Simulation summary

CaHfN2 in I4_1/amd | DFT-HSE06 | calculated lowest direct bandgap: 1.077 eV | reciprocal of the direction-averaged inverse hole effective mass: 0.408 m₀
AlGaSe5 in I-4 | DFT-PBEsol | me*: 0.21 m₀